DFT results

Crystal  Symmetry  Functional  avg. NN distance at the Nb site (4 neighbors) [Å]
silver niobate  C2/c, #15  DFT (PBE)  1.882
NiSnNb2O8  C2/m, #12  DFT (PBE)  1.869
NbGeSiO6  P2, #3  r2SCAN meta-GGA  1.898
NbTi5C2N2  C2  r2SCAN meta-GGA  2.162